[GGA-PBEsol] IrWO5 [I4mm] (remark: doubtful: the cell is unstable against strain in DFT): elastic stiffness constant C11 = 315.8 GPa, elastic stiffness constant C12 = 192.5 GPa, elastic stiffness constant C13 = 55.33 GPa, elastic stiffness constant C33 = 86.12 GPa, elastic stiffness constant C44 = 6.44 GPa
[PET-MAD-S 1.6 (machine-learned potential)] rhombohedral Mg2CdHg2Te5 [#160]: volume per atom = 34.8 Å³ per atom